When Se substituting for Sb in GaAlSbAs (R3m) (1 in 7) is calculated with PET-MAD-S 1.6 (machine-learned potential), the substitution energy E_sub is -0.67 eV.